DFT results

CaIn2SnBi2 (space group #26), (110) facet, 8.6 Å film by PBEsol (remark: doubtful) → density of states within about 0.2 eV of the Fermi level 0.194 states/eV per atom
SrIrIn2, (001) film, about 8 Å thick, with Ga for the outermost In by PBEsol → density of states within about 0.2 eV of the Fermi level 0.498 states/eV per atom